First-principles data

rhombohedral ordered In0.6Ga0.4Sb (R3m), biaxial ε∥ = -1.5%, (0001) plane by DFT-LDA -> volume 31 Å³ per atom
trigonal Ge2SbAsTe5 (P3m1) by HSE06@PBE (remark: doubtful: the step to a band edge, which was taken from another method's bands, may not hold here) -> theoretical minimum direct energy gap 0.450 eV